Computed values

Task: estimate the PET-MAD-S 1.6 (machine-learned potential) result for Hf2MoC2N in Imm2.
Answer: formation energy from the elements -1.01 eV per atom

Q: What does LDA give for HfHg3Se2Br6 in P21/c (remark: doubtful: it includes the strain energy of another functional's geometry)?
A: The formation energy from the elements is -1.04 eV per atom.